Calculated properties

Crystal	Space group	Case	Method	Remark	Result
HgZn3Se4	P3m1	(11-20) surface, 4.1 Å film	HISS	-	ionization potential 6.79 eV
YNiZn3	P21/m	-	r2SCAN-L	doubtful: it includes the strain energy of another functional's geometry	energy of formation -0.32 eV per atom
Mg4Pt5Al	P4/mmm	Pt_Mg^0 defect (site 1 of 2), 40-atom cell, from the pure elements	PET-OMat-S (machine-learned potential)	-	defect formation energy 1.41 eV
HfNbNiGe2	C2/m	W_Hf defect, 1 in 6	HSE06 hybrid DFT	doubtful: the average over energy may be far from the value at the Fermi level itself, and can even change the other way	density of states within about 0.4 eV of the Fermi level 0.352 states/eV per atom
Zr4Zn2In5	P2/m	Hg_Zn defect, 25% Hg	HSE12s	-	density of states within about 0.4 eV of the Fermi level 0.358 states/eV per atom
CuIn2Se3Cl	Cm	-	TM	doubtful: it includes the strain energy of another functional's geometry	energy of formation -0.52 eV per atom
paramontroseite vanadium dioxide(100) surface	Pnma	9.3 Å film	r2SCAN meta-GGA	-	net moment 0.33 μB per atom
Hf2CoCuGe2	P3m1	(11-20) surface, 8.1 Å film	PET-OMat-S (machine-learned potential)	-	surface energy 1.72 J/m²